formula, symmetry, functional, electron band mass [mₑ]
InAlTe3, Cc, DFT-LDA, 0.24